| compound | case | theory | remark | intensity-weighted centroid of the harmonic frequencies [1/cm] |
|---|---|---|---|---|
| (101)-oriented alpha-cristobalite SiO2 with 4.9 Q3 Si-OH surface sites per nm² | band of the umbrella of CH3 bonded to Si (3 modes per cell) at the reacting site before the step O-SiMe3* + AlCl3 → O-AlCl2* + SiMe3Cl (earlier: SiMe3(NMe2) binds at O-H and loses NMe2 as HNMe2), 1.6 nm² supercell | DFT-PBEsol | such values missed their lab check in r2SCAN+rVV10 | 1216 |